Crystal, Space group, Case, Method, Result
CuMg₃AlS₅ (copper magnesium aluminum sulfide), "R3m, no. 160", -, DFT (r2SCAN), crystal density 2.98 g/cm3; formation energy with respect to competing phases 79 meV atom⁻¹; E_coh per atom 4.05 eV atom⁻¹
HoErFeB₆ (holmium erbium iron boride), "Pbam, no. 55", "(041) surface plane, no spin", r2SCAN+rVV10, E_surf 2.7 J/m2